Computed values

With r²SCAN+rVV10, we obtain for a shorted capacitor of wurtzite AlN (0001) between Pt(111) electrodes (8 cation planes thick, fcc Pt strained to fit the film, abrupt single-domain model, with 1 N removed and 1 O added for each outermost cation at its top interface, polarized toward the top interface, planes counted from the interface that the polarization points away from) (remark: not checked against measurements; an electrode reconstructed) a density of states at the Fermi level in cation plane 7 of 0.0011 per eV per cation and a density of states at the Fermi level in cation plane 8 of 0.021 per eV per cation.
Calculations on (001)-oriented polar orthorhombic Hf$_{0.5}$Zr$_{0.5}$O$_{2}$ (space group Pca2_1) between short-circuited titanium-terminated TiN(111) electrodes (8 cation planes thick, ordered alloy, at +1% biaxial strain, rock-salt TiN strained to fit the film, abrupt single-domain model, polarization counted from cubic fluorite, planes counted from the interface that the polarization points away from) with r²SCAN+rVV10 (remark: not checked against measurements) yield a density of states at the Fermi level in cation plane 7 of 0.086 per eV per cation and a density of states at the Fermi level in cation plane 8 of 0.32 per eV per cation.
Calculations on a ferroelectric Pca2_1 HfO$_{2}$(111) film sandwiched between Ru(0001) electrodes under short-circuit conditions (10 cation planes thick, hcp Ru strained to fit the film, abrupt single-domain model, polarization counted from cubic fluorite, planes counted from the interface that the polarization points away from) with r²SCAN+rVV10 (remark: not checked against measurements) yield a density of states at the Fermi level in cation plane 7 of 1.4e-05 per eV per cation, a density of states at the Fermi level in cation plane 8 of 0.00030 per eV per cation, a density of states at the Fermi level in cation plane 9 of 0.0062 per eV per cation and a density of states at the Fermi level in cation plane 10 of 0.13 per eV per cation.
Calculations on a NiSi$_{2}$(110)/FE-HfO$_{2}$(001) (Pca2_1)/NiSi$_{2}$(110) junction at zero bias (short circuit) (8 cation planes thick, fluorite-type NiSi2 strained to fit the film, abrupt single-domain model, polarization counted from cubic fluorite, polarized from bottom to top, with one O moved from the film's outermost layer into the electrode at the top interface, one per 79 Å², neutral cell, planes counted from the interface that the polarization points away from) with r²SCAN+rVV10 (remark: not checked against measurements) yield a density of states at the Fermi level in cation plane 7 of 0.0064 per eV per cation and a density of states at the Fermi level in cation plane 8 of 0.10 per eV per cation.
Calculations on a short-circuited metal-insulator-metal stack (metal: Ni(111), insulator: wurtzite Al$_{0.67}$Sc$_{0.33}$N(0001)) (8 cation layers thick, ordered alloy with zigzag minority-cation chains, fcc Ni strained to match the film, abrupt interfaces, single domain, layers numbered from the interface the polarization points away from) with r²SCAN+rVV10 (remark: not checked against measurements) yield a density of states at the Fermi level in cation plane 7 of 0.0092 per eV per cation and a density of states at the Fermi level in cation plane 8 of 0.028 per eV per cation.